{"formula": "Ta3NbS8", "case": "sheet", "xc": "DFT-r2SCAN", "remark": "doubtful: the cell and its end members may not have kept one structure", "energy of mixing from TaS2 and NbS2 as such sheets [meV/atom]": -5.231}
{"formula": "ordered Ta₀.₅Nb₀.₅S₂", "case": "isolated sheet", "xc": "DFT-r2SCAN", "remark": "doubtful: the cell and its end members may not have kept one structure", "energy of mixing from TaS2 and NbS2 as such sheets [meV/atom]": -4.588}